{"formula": "NbMo3Te8", "sg": "Pm, monoclinic", "xc": "PBE+D3(BJ)", "average nearest-neighbor distance around Mo (CN = 8) [Å]": 2.792}